Within r²SCAN+rVV10, Cd2STe (#8) is found to have a cell volume per atom of 29 Å^3/atom.

Within r²SCANh, double perovskite Ca2FeO6W (#14) is found to have a formation energy per atom of -2.7 eV per atom.

CLu2Se (#194) was studied in r2SCAN meta-GGA, where its B0 equals 112 GPa.

O15Sr5Ti4Zr (#166) was studied in r2SCAN meta-GGA, where its total magnetic moment per atom equals 0.0 μB/atom.

La27PbPt17 (#1) was studied in r2SCAN meta-GGA, where its formation energy per atom equals -1.0 eV per atom.

An interstitial P atom (P_i) in PbTe3 (#123) was studied in r²SCAN+rVV10, where its binding energy of a single interstitial P atom equals -1.19 eV, its change in cell volume induced by one extra phosphorus atom equals 96.9 Å^3 and its M_tot(host cell + one P atom) − M_tot(host cell) equals 0.00 μB.

Within r2SCAN meta-GGA, Sc5SbTe5 (Cm) is found to have a ρ of 5.32 g/cc, an energy above the lowest-energy combination of other phases of 4 meV per atom, an E_coh of 4.48 eV per atom and a density of states at the Fermi energy of 0.46 per eV per atom.

Within r2SCAN meta-GGA, Ag2CdGeSeTe3 (#8) is found to have a B0 of 44 GPa.

Al5BaSr2 (#194) was studied in r2SCAN meta-GGA, where its computed energy band gap equals 0.0 eV.

Mg3Se4Zn (#31) was studied in r2SCAN meta-GGA, where its donor level depth EC − ED (hydrogenic model) equals 56.6 meV, its effective Bohr radius of a hydrogenic donor equals 17.3 angstrom and its effective static dielectric constant seen by a point charge equals 7.4.

CuFe3Pt4 (#123) was studied in r2SCAN meta-GGA, where its formation energy per atom equals -0.3 eV per atom.

Within r²SCAN+rVV10, NaSn2Te3 (#12) is found to have a formation energy per atom of -0.5 eV per atom.

Cu2Ni3Se8 (#166) was studied in r²SCAN+rVV10, where its cell volume per atom equals 18 Å^3/atom.

IrNi2V (#119) was studied in r2SCAN meta-GGA, where its cell volume per atom equals 12 Å^3/atom.

Ga8P8Se31Te (#1) was studied in HSE06 hybrid DFT, where its computed Eg (with SOC) equals 2.01 eV.

Within r2SCAN meta-GGA, CuGaPt6 (#225) is found to have a cell volume per atom of 15 Å^3/atom.

Within r²SCAN+rVV10, Cd3Mo(H2PO3)8·4H2O (#1) (remark: the magnetic order is undecided) is found to have a total magnetic moment per atom of 0.1 μB/atom.

Within r2SCAN meta-GGA, Hf4NbScSi4 (#6) is found to have a computed energy band gap of 0.0 eV.

Within r²SCAN+U, Ca16Mo15O48Sn (#2) is found to have a cell volume per atom of 12 Å^3/atom.

rhombohedral lanthanum tungsten nitride was studied in HSE06 hybrid DFT, where its total magnetic moment per atom equals 0.0 μB/atom.

Within HSE06, as a correction to r²SCAN, the (100) surface of HfGeO4 (I41/amd) (atoms: as cut, against: GaAs) is found to have an ionisation potential at the HSE06 level of 9.31 eV and a HSE06 electron affinity of 3.02 eV.

Within r2SCAN meta-GGA, Ni2PrSb2 (#129) (remark: 4f levels left out) is found to have a computed energy band gap of 0.0 eV.

O9ScTa3 (#15) was studied in r²SCAN+rVV10, where its B0 equals 28 GPa.

CsP2S7Sc (#5) (temperature: 300, carriers: electrons, doping: 19) was studied in r2SCAN meta-GGA, where its computed Eg (with SOC) equals 3.16 eV.